Calculated properties

Compound, Symmetry, Case, Method, Remark, Result
hexagonal ZrNbMoN3, P6322, -, DFT (PBEsol), -, c33 741.3 GPa; c44 248.9 GPa; isotropic Poisson ratio (VRH) 0.260; longitudinal wave speed cL in a polycrystal 8.179 km s⁻¹; S-wave velocity of the polycrystalline material 4.659 km s⁻¹; θD from elastic constants 698.1 K
InHI, Immm, -, TASK, -, calculated band gap 2.8 eV
orthorhombic Sc2HfN3, Immm, -, HSE06 hybrid DFT, -, θD from elastic constants 729.4 K
Na2HgBr2I2, P1, -, HSE06 hybrid DFT, without LO-TO splitting, maximum zone-center phonon frequency (no LO-TO splitting) 173 cm^-1
In6LuScO2, Fm-3m, on the lattice of Y6LuScO2, MACE-MPA-0 (machine-learned potential), without LO-TO splitting, maximum zone-center phonon frequency (no LO-TO splitting) 218 cm^-1
tetragonal VCuAl2, P4/mmm, -, HISS, -, c13 92.26 GPa; c33 252.6 GPa; c44 90.46 GPa; isotropic Poisson ratio (VRH) 0.234; longitudinal wave speed cL in a polycrystal 7.203 km s⁻¹; S-wave velocity of the polycrystalline material 4.247 km s⁻¹
orthorhombic SrSnO3 (strontium tin oxide), Imma, +2.25% shear strain between [010] and [100], DFT (PBEsol), without LO-TO splitting, maximum zone-center phonon frequency (no LO-TO splitting) 729 cm^-1
NiAs-type RhBi, P63/mmc, -, DFT (PBEsol), -, c13 96.71 GPa; c33 222.7 GPa; c44 65.92 GPa; isotropic Poisson ratio (VRH) 0.338; longitudinal wave speed cL in a polycrystal 3.954 km s⁻¹; S-wave velocity of the polycrystalline material 1.956 km s⁻¹